Within DFT-PBEsol, Bi2In2AuAg3Sn2 (space group P3m1, trigonal) is found to have a cell volume per atom of 27.7 Å³ per atom.

The Cd_In defect (site 2 of 4) in ordered BaIn2.5Ga1.5 (space group C222, orthorhombic) (1/15 substitution) was studied in DFT-PBEsol, where its mean density of states in a window of roughly ±0.4 eV centred on E_F equals 0.300 states/eV per atom.

The Fe_Co defect (next to 8 Co and 4 Nb) in NiCo5NbTa (space group P4/mmm, tetragonal) (1/20 substitution) was studied in r2SCAN+rVV10, where its mean density of states in a window of roughly ±0.4 eV centred on E_F equals 0.499 states/eV per atom, its spin polarisation of the electronic states near the Fermi level equals -66.00 %, its total magnetic moment per cell equals 11.52 Bohr magnetons and its maximum local spin moment equals 2.247 Bohr magnetons.

Within HSE06+D3, PtS2Cl2 (space group C2/m, monoclinic) is found to have a calculated energy band gap of 1.40 eV.